Calculated properties

ZnCd2S2Se (P3m1), at p = 6 GPa by DFT-PBEsol -> hole mass (harmonic mean over directions) 0.275 m_e
Au2U (Cmmm) by hybrid DFT (HSE06) -> calculated band gap 0.00 eV